Calculated properties

[DFT (LDA)] ZrMoN2 [P-6m2], (11-20) surface, 4.4 Å film: vacuum work function = 3.46 eV
[DFT-PBEsol] rocksalt TbSe (110), 4.1 Å slab: vacuum work function = 2.77 eV
[DFT-PBE] nickel gallium sulfide NiGa2S4, neutral S vacancy (VS) (4-fold site) in a sheet, 28-atom simulation cell (remark: doubtful): vacuum work function = 5.22 eV
[DFT-PBEsol] hafnium iron silicide HfFeSi [Pnma, No. 62], (010) face, 3.9 Å slab (remark: doubtful): vacuum work function = 4.30 eV
[DFT-PBE] niobium molybdenum arsenide NbMoAs2 [Imm2, No. 44], (100) face, 5.0 Å slab: vacuum work function = 4.46 eV
[DFT-PBEsol] W-Mo compound W2Mo [I4/mmm, No. 139], (001) face, 9.5 Å slab: vacuum work function = 4.24 eV
[vdW-DF-cx] AlB2-type MoB2 (11-20), 7.5 Å slab: vacuum work function = 5.39 eV
[DFT-PBEsol] In-Sn compound In5Sn [C2/m, No. 12], (010) face, 5.1 Å slab: vacuum work function = 3.99 eV